DFT results

CdAsS3 [C2/m] by r²SCAN+rVV10 => mass per unit volume 4.09 g/cm3, ΔE vs. competing phases 63 meV/atom, cohesive energy E_c 3.05 eV atom⁻¹
ThC3 [No. 12] by r2SCAN => mass per unit volume 6.73 g/cm3, ΔE vs. competing phases 238 meV/atom, cohesive energy E_c 7.25 eV atom⁻¹
NbH2 [No. 186] by r2SCAN => mass per unit volume 6.72 g/cm3, ΔE vs. competing phases 30 meV/atom, cohesive energy E_c 3.94 eV atom⁻¹, electronic DOS g(E_F) 0.24 per eV per atom; vs lab value: NbH2 (Fm-3m): cohesive energy = 4.13 eV per atom
Mg3SbAs [R-3] by r2SCAN => mass per unit volume 3.57 g/cm3, ΔE vs. competing phases 71 meV/atom, cohesive energy E_c 2.69 eV atom⁻¹
BaGaSn [P63mc] by r2SCAN => mass per unit volume 5.66 g/cm3, ΔE vs. competing phases -4 meV/atom, cohesive energy E_c 3.38 eV atom⁻¹, electronic DOS g(E_F) 0.42 per eV per atom
TiWB4 [No. 71] by r2SCAN => mass per unit volume 8.90 g/cm3, ΔE vs. competing phases 89 meV/atom, cohesive energy E_c 6.87 eV atom⁻¹, electronic DOS g(E_F) 0.30 per eV per atom
NaBO2 [No. 14] by PBEsol => mass per unit volume 2.44 g/cm3; vs lab value: NaBO2 (R-3c): density = 2464 kg/m³, or 2.464 g/cm³ (298 K)
RuIr4PtBe4 [No. 123] by PBEsol => mass per unit volume 16.10 g/cm3, electronic DOS g(E_F) 0.41 per eV per atom
RbBF4 [No. 216] by r2SCAN => mass per unit volume 2.88 g/cm3, ΔE vs. competing phases 35 meV/atom, cohesive energy E_c 4.96 eV atom⁻¹
NaLaZrO4 [No. 62] by r2SCAN => mass per unit volume 5.37 g/cm3, ΔE vs. competing phases 31 meV/atom, cohesive energy E_c 6.47 eV atom⁻¹
CaRuSi [No. 129] by r²SCAN+rVV10 => mass per unit volume 4.74 g/cm3, ΔE vs. competing phases -60 meV/atom, cohesive energy E_c 5.28 eV atom⁻¹, electronic DOS g(E_F) 0.33 per eV per atom
MoZn7 [No. 225] by PBEsol => mass per unit volume 8.16 g/cm3, electronic DOS g(E_F) 0.31 per eV per atom